Task: estimate the r2SCAN result for TiPd₂Au₆ in C2/m, monoclinic.
Answer: number of 3d electrons per titanium atom in filled states 2.7, centroid of the occupied Ti 3d PDOS (E_F = 0) -2.59 eV, number of 4d electrons per palladium atom in filled states 9.4, centroid of the occupied Pd 4d PDOS (E_F = 0) -2.89 eV, number of 5d electrons per gold atom in filled states 9.7 and centroid of the occupied Au 5d PDOS (E_F = 0) -4.61 eV